According to DFT-r2SCAN, ordered Hg₀.₅Zn₀.₅S₀.₅Se₀.₅ in #160 ((0001) plane strained biaxially by -0.5%) has an energy relative to the unstrained cell of 0.375 meV/atom and a mean in-plane stress, positive in tension of -0.495 GPa.

According to DFT-r2SCAN, MoFe₃Si₂ in #123 (uniaxial strain ε = -0.8% along [001]) has a lowest optical phonon at the zone centre (negative if imaginary) of 149.5 cm⁻¹.

At the PBEsol+SOC level, Ti₃Mo₂Co in #123 shows a density of states within about 0.2 eV of the Fermi level of 1.115 states/eV per atom, a largest spin moment on one atom of 0.480 μB and a largest orbital moment on one atom, in size of 0.026 μB.

According to PET-MAD-S 1.6 (machine-learned potential), TiNbN₂ in #25 has a bulk modulus of 258 GPa.

According to PET-OMat-S (machine-learned potential), PbCdSn₂Se₄ in #12 ((010) biaxial strain, ε∥ = +3%, ε⊥ = 0) (remark: without LO-TO splitting) has a highest zone-center phonon of 142 cm⁻¹.

At the r2SCAN+D3(BJ)-ATM level, SrScInO₄ in #36 (remark: doubtful: it includes the strain energy of another functional's geometry) shows a formation energy of -2.9 eV per atom.

According to MACE-MPA-0 (machine-learned potential), ScZrTi₂As₂ in #107 has a volume of 18 Å³ per atom.

According to r2SCAN+D3(BJ), BaO₄Br₂ in #68 has a formation energy of -1.0 eV per atom.

According to PBEsol+DMFT, calcium ruthenium trioxide in #63 has a largest lasting moment of a d shell in the paramagnet of 1.545 μB and a largest instantaneous moment of a d shell of 1.982 μB.

According to OFR2, NaC₂O₂ in #12 has a volume of 13 Å³ per atom.

At the PET-MAD-S 1.6+D3(BJ) (machine-learned potential) level, ordered Ga₀.₅Al₀.₅N in #115 (at 10 GPa) shows a volume of 10 Å³ per atom.

According to DFT-r2SCAN, MoAgNi2 in I-4m2 has a resistivity times mean free path, ρλ (in the basal plane) of 9.449 10⁻¹⁶ Ω m² and a resistivity times mean free path, ρλ (along c) of 29.31 10⁻¹⁶ Ω m².

According to DFT-r2SCAN, palladium diarsenide in #58 has a formation energy of -0.3 eV per atom.

According to CAM-B3LYP, ordered Cd₁.₅Hg₀.₅BeTe₃ in #156 has a volume of 31 Å³ per atom.

At the DFT-r2SCAN level, ordered In₀.₄Al₀.₆As₀.₄Sb₀.₆ in #160 shows a volume of 29 Å³ per atom.

According to AM05, Mg₅NbO₆ in #12 has a volume of 10 Å³ per atom.